Simulation summary

Crystal  Symmetry  Case  Functional  Lowest Γ-point phonon frequency excluding acoustic modes (imaginary reported as negative) [cm⁻¹]  Average electronic part of the relative permittivity  Direction-averaged n(0)
Sr2SnO2SeS  Cm  -0.5% biaxial strain in the (100) plane  PBEsol  85.25  5.653  2.378